DFT results

compound	symmetry	theory	remark	result
LaScGa2	Amm2	r2SCAN	-	magnetic moment 0.00 μ_B/atom
orthorhombic Br2FIn	Immm	r²SCAN + spin-orbit coupling	-	spin splitting of the valence band 0.00 meV; valence-band spin-splitting constant 0.00 eV Å; energy separation of the spin-split conduction bands 0.00 meV; CB spin-splitting coefficient α 0.00 eV Å
triclinic C13H17ClN2O3S	P-1	r²SCAN+rVV10	-	Bader volume averaged over C sites 8.6 Å^3; Bader volume averaged over H sites 5.7 Å^3; Bader volume averaged over O sites 14.6 Å^3; Bader volume averaged over N sites 12.8 Å^3; Bader volume averaged over S sites 29.0 Å^3; Bader volume averaged over Cl sites 30.4 Å^3
CaPdAlSi2	I-4m2	r2SCAN	-	absorption cross section per unit volume of a small sphere in water from 400 to 700 nm 12 μm²/μm³; absorption cross section per unit volume of a small sphere in water from 700 to 1350 nm 7.6 μm²/μm³
rhombohedral AlCu2Sr2	R-3m	r²SCAN+rVV10	-	formation energy -0.16 eV/atom
triclinic C10H8N2O2S	P-1	r²SCAN+rVV10	-	NN C–H separation 1.08 angstrom; N–N nearest-neighbor distance 1.12 angstrom; NN C–O separation 1.23 angstrom; NN C–N separation 1.31 angstrom; C–C nearest-neighbor distance 1.39 angstrom; NN O–S separation 1.49 angstrom
Cs6SrCl8	R-3	r²SCAN+rVV10	-	5p-projected electron count per Cs site in the occupied bands 6.0; band center ε_5p − E_VBM of occupied Cs states -6.09 eV; 3p-projected electron count per Cl site in the occupied bands 5.8; band center ε_3p − E_VBM of occupied Cl states -0.67 eV
rhombohedral AlO2Rh	R-3m	r2SCAN	-	mean atomic volume 10.1 Å^3/atom
orthorhombic ordered W0.5Mo0.5C	Pmm2	r2SCAN	-	stiffness matrix element C44 229 GPa; stiffness matrix element C55 289 GPa; stiffness matrix element C66 290 GPa
cubic Gd3OZn	Pm-3m	r2SCAN	-	mean atomic volume 21.8 Å^3/atom
tetragonal BaBr2F2Sr	P4mm	r²SCAN shifted to the HSE06 gap	-	index of refraction at 589 nm for light polarized perpendicular to the c-axis 1.79; refractive index for 589 nm light polarised parallel to the c-axis 1.77
tetragonal InMg3Pd12	P4/mmm	r2SCAN	-	stiffness matrix element C11 176 GPa; stiffness matrix element C12 133 GPa; stiffness matrix element C13 134 GPa; stiffness matrix element C33 175 GPa; stiffness matrix element C44 66.1 GPa; stiffness matrix element C66 66.7 GPa
triclinic InP2Se6Tl	P-1	r²SCAN+rVV10	-	formation energy -0.37 eV/atom
hexagonal Cu5In	P-62m	r2SCAN	-	stiffness matrix element C11 177 GPa; stiffness matrix element C12 126 GPa; stiffness matrix element C13 95.3 GPa; stiffness matrix element C33 232 GPa; stiffness matrix element C44 40.3 GPa
orthorhombic Al6GaMg	Amm2	r2SCAN	-	imaginary part of the dielectric constant due to interband transitions at 3 eV 6.9; imaginary part of the dielectric constant due to interband transitions at 5 eV 1.3
LiEu2H4	I4/mmm	r2SCAN	-	magnetic moment 2.14 μ_B/atom
orthorhombic C10H10BiN11	Cmc21	r²SCAN+rVV10	-	formation energy 0.16 eV/atom
rock-salt praseodymium phosphide	-	r²SCAN+rVV10	-	stiffness matrix element C11 196 GPa; stiffness matrix element C12 25.5 GPa; stiffness matrix element C44 41.1 GPa
hexagonal Co3GaZr2	P63/mmc	r2SCAN	-	imaginary part of the dielectric constant due to interband transitions at 0.5 eV 86; imaginary part of the dielectric constant due to interband transitions at 0.75 eV 64; imaginary part of the dielectric constant due to interband transitions at 1 eV 50; imaginary part of the dielectric constant due to interband transitions at 1.25 eV 38; imaginary part of the dielectric constant due to interband transitions at 1.5 eV 40; imaginary part of the dielectric constant due to interband transitions at 2 eV 28
Pa2Pu3ZrN6	C2/m	r2SCAN	-	Pa atomic magnetic moment μ(Pa) 0.08 μB; Zr atomic magnetic moment μ(Zr) -0.05 μB
monoclinic Ce5LiTe8	C2	r²SCAN+rVV10	-	mean Bader effective charge Q_B of Li 0.91 e; mean Bader effective charge Q_B of Ce 1.66 e; mean Bader effective charge Q_B of Te -1.15 e
monoclinic CeCs3Ho2Te6	C2/m	r²SCAN+rVV10 shifted to the HSE06 gap	4f levels left out	calculated E_onset − E_g 1.07 eV; threshold energy for direct absorption of 10 per micrometer 3.57 eV; α_dir(589 nm) 0.00 per μm; theoretical maximum power conversion efficiency of a 0.5 μm thick solar cell from direct absorption 4.8 %
Mg2CrH6	Fm-3m	r2SCAN	-	spectral position of the reflectivity minimum 700 nm; R at the reflectance dip 0.0 %
trigonal Cu2F9NiRb3	P-3m1	r²SCAN+U	-	Cu atomic magnetic moment μ(Cu) 0.75 μB; Ni atomic magnetic moment μ(Ni) -1.72 μB
triclinic O6OsSr2Tl	P1	r2SCAN	-	mean Bader effective charge Q_B of Tl 0.83 e; mean Bader effective charge Q_B of Sr 1.64 e; mean Bader effective charge Q_B of Os 2.67 e; mean Bader effective charge Q_B of O -1.13 e
tetragonal As2Ca2Pd5	P4/mmm	r2SCAN	-	absorption cross section per unit volume of a small sphere in water from 400 to 700 nm 23 μm²/μm³; absorption cross section per unit volume of a small sphere in water from 700 to 1350 nm 5.5 μm²/μm³
hexagonal Ag3Ni2O4	P63/mmc	r2SCAN	-	partial DOS of Ag 4d states at E_F per eV and Ag atom 0.093; partial DOS of Ni 3d states at E_F per eV and Ni atom 0.69; partial DOS of O 2p states at E_F per eV and O atom 0.45
monoclinic Ba2O24P4V5	Cm	r²SCAN+U	-	5p-projected electron count per Ba site in the occupied bands 5.9; band center ε_5p − E_VBM of occupied Ba states -11.59 eV; 3d-projected electron count per V site in the occupied bands 2.9; band center ε_3d − E_VBM of occupied V states -4.66 eV; 3p-projected electron count per P site in the occupied bands 1.0; band center ε_3p − E_VBM of occupied P states -6.71 eV
triclinic CuLi2O8W2	P-1	r²SCAN shifted to the HSE06 gap	-	threshold energy for direct absorption of 1 per micrometer 3.87 eV; calculated E_onset − E_g 0.16 eV; threshold energy for direct absorption of 10 per micrometer 4.18 eV; α_dir(589 nm) 0.00 per μm; theoretical maximum power conversion efficiency of a 0.5 μm thick solar cell from direct absorption 0.1 %
Ba5Sr	Cmmm	r2SCAN	-	plasma frequency ω_p 1.80 eV; rms electron group velocity at E_F 3.36 ×10⁵ m/s; interconnect figure of merit ρλ 54.0 ×10⁻¹⁶ Ω m²; ω_p,min 1.34 eV; largest principal plasma frequency 2.00 eV; best-axis ρλ 44.5 ×10⁻¹⁶ Ω m²
Pt5Sb2	Cmcm	r2SCAN	-	imaginary part of the dielectric constant due to interband transitions at 3 eV 14; imaginary part of the dielectric constant due to interband transitions at 5 eV 8.3
Rb2SrRu2O7	I4/mmm	r2SCAN	-	mean atomic volume 14.1 Å^3/atom